With r²SCAN on HSE06 geometries, we obtain for an oxygen vacancy complexed with aluminum incorporated on the hafnium sublattice in hafnium zirconium oxide HfZrO4 (space group Pc, no. 7) (polar orthorhombic phase, Hf and Zr in alternate (001) planes, charge +2, spin 1/2, on the O site with 2 Hf and 2 Zr at a mean 2.19 Å, about C1 symmetry, nucleus: Hf with 7 O at 2.04 to 2.50 Å, 2.5 Å from the atom with the most spin) (remark: the isotropic part lacks core polarization) a ¹⁷⁷Hf Fermi contact hyperfine interaction of -8.82 MHz and a dipolar ¹⁷⁷Hf hyperfine coupling constant T (A∥ = a_iso + 2T) of 0.29 MHz.
Calculations on a lone Mo adatom on Co(0001) with Mo substituting for one in four surface-layer atoms with RPBE (remark: the added element's arrangement is assumed) yield a nearest Co neighbor distance in the transition-state geometry of the most favorable hop of 2.20 angstrom, a transition-state height above the clean surface's topmost atom, for the lowest-barrier hop of 1.74 angstrom, a q_Bader(TS), lowest-barrier hop of 0.24 e and an abs(m_s) of the adatom from Hirshfeld partitioning, saddle point of the lowest-barrier hop of 0.12 μB.
With r2SCAN, we obtain for the aluminum oxide Al2O3 (space group R-3c, no. 167) (corundum phase, (11-20) biaxial tension, equal in-plane strains, relaxed along the plane normal) (remark: not checked against measurements; in r2SCAN an instability sets in before the peak) a first-peak true stress of the perfect crystal in biaxial tension of 33.7 GPa, a nominal equibiaxial strain at the stress maximum of 12 % and an ideal-strength-to-biaxial-modulus ratio of 0.061.
With r²SCAN-D4//rev-vdW-DF2, we obtain for solid Ga2(C10H22N2O2)(Me)4 (C10H22N2O2 has SMILES CC(C)(C)N([O-])CCN([O-])C(C)(C)C) (molecular crystal, space group C2/c, Z = 2 in the primitive cell) (remark: the same calculation in rev-vdW-DF2 missed its lab check on differences between like compounds) a static sublimation energy without vibrational contributions of 107.1 kJ/mol, a ΔH_subl at 298 K (est., static energy less 2RT) of 102.1 kJ/mol and a van der Waals (D4) contribution to the static-lattice sublimation energy of 72.1 kJ/mol.
With RPBE//rev-vdW-DF2, we obtain for AlF-covered Al/Ir-terminated IrAl(110) (A = 1.02 nm²) (remark: not checked against measurements) a mean adsorption energy per adsorbate at 1.0 per nm² (negative values mean binding) of -2.90 eV, a mean adsorption energy per adsorbate at 3.9 per nm² (negative values mean binding) of -2.83 eV, a mean adsorption energy per adsorbate at 5.9 per nm² (negative values mean binding) of -2.72 eV, a mean adsorption energy per adsorbate at 7.8 per nm² (negative values mean binding) of -2.58 eV, a mean adsorption energy per adsorbate at 9.8 per nm² (negative values mean binding) of -2.45 eV and a mean adsorption energy per adsorbate at 10.8 per nm² (negative values mean binding) of -2.30 eV.
Calculations on a carbon self-interstitial complexed with a substitutional magnesium impurity in C (space group Fd-3m, no. 227) (charge -2, atom: C with 3 C at 1.33 to 1.39 Å, bonded to the defect's own C) with HSE06 ΔSCF on r²SCAN geometries (remark: such values missed their lab check) yield a ΔBE(C 1s) vs. defect-free bulk of -6.61 eV.
With r²SCAN+rVV10, we obtain for the etch step (*Ge)2(*SiH)GeF + HF(g) + H2O(g) → (*Ge)(*SiH)GeF2 + *GeH + H2O(g) (HF breaking the Ge-Ge back bond, with H2O as the proton's relay) on Si0.5Ge0.5(100)-(2×1), with one H on each dimer atom (1.22 nm² cell) (remark: not checked against measurements; one random arrangement of the alloy) a co-adsorption energy of both molecules before reaction (negative if bound) of -1.06 eV, a ΔE (separated reactants → separated products) of -0.07 eV, a reaction energy before product desorption, relative to the separated reactants of -0.54 eV and a desorption energy (E_des) of the gas-phase product of 0.47 eV.
Calculations on the B + Pb system (two neutral atoms in free space) (lowest state identified, spin-unrestricted SCF) with scalar-relativistic Hartree-Fock (remark: unlike r2SCAN's) yield a N↑ − N↓ at 1.6 Å separation of 3.